## the gas-phase dissociation GeF(OH) → Ge(OH) + F
CCSD(T)//ωB97X-D3(BJ) results
remark: not checked against measurements
bond dissociation energy at 0 K: 5.68 eV

## the gas-phase dissociation SiH(OSiH3) → Si(OSiH3) + H
ωB97M-V//ωB97X-D3(BJ) results
remark: not checked against measurements
bond dissociation energy at 0 K: 3.19 eV

## the gas-phase dissociation Sn(iPr)(NMe2)3 → Sn(NMe2)3 + iPr
PBE0-D3(BJ)//ωB97X-D3(BJ) results
remark: not checked against measurements
bond dissociation energy at 0 K: 2.15 eV

## gas-phase dissociation (SiMeCl2)2 → SiMeCl2 + SiMeCl2, parent molecule: 1,1,2,2-tetrachloro-1,2-dimethyldisilane
ωB97M-V//ωB97X-D3(BJ) results
remark: not checked against measurements
bond dissociation energy at 0 K: 3.44 eV

## gas-phase dissociation Si(NsBu2) → Si + NsBu2
ωB97M-V//ωB97X-D3(BJ) results
remark: not checked against measurements
bond dissociation energy at 0 K: 3.80 eV

## the gas-phase dissociation RhOBr2 → RhOBr + Br
B2GP-PLYP-D3(BJ)//ωB97X-D3(BJ) results
remark: not checked against measurements
bond dissociation energy at 0 K: 2.59 eV

## gas-phase dissociation RhMe3 → RhMe2 + CH3
B2GP-PLYP-D3(BJ)//ωB97X-D3(BJ) results
remark: not checked against measurements
bond dissociation energy at 0 K: 2.53 eV

## unimolecular decomposition of NSi₂H₆(g) to SiH₃NSiH₂(g) and H(g), parent molecule: disilylaminyl radical
B2GP-PLYP-D3(BJ)//ωB97X-D3(BJ) results
remark: not checked against measurements
bond dissociation energy at 0 K: 1.60 eV

## gas-phase dissociation Rh(hfac)(cod) → Rh(hfac) + cod, cod: 1,5-cyclooctadiene, hfac: hexafluoroacetylacetonato
r2SCAN-D4//ωB97X-D3(BJ) results
remark: not checked against measurements; a ground state's spin is unsure
bond dissociation energy at 0 K: 4.22 eV

## unimolecular decomposition of GeH(GeH₃)(g) to Ge(GeH₃)(g) and H(g)
r2SCAN-D4//ωB97X-D3(BJ) results
remark: not checked against measurements
bond dissociation energy at 0 K: 2.81 eV

## the gas-phase dissociation MoHF → MoH + F
ωB97M-V//ωB97X-D3(BJ) results
remark: not checked against measurements
bond dissociation energy at 0 K: 5.09 eV

## unimolecular decomposition of TiCl₃(OSiH₃)(g) to TiCl₂(OSiH₃)(g) and Cl(g)
r2SCAN-D4//ωB97X-D3(BJ) results
remark: not checked against measurements
bond dissociation energy at 0 K: 4.27 eV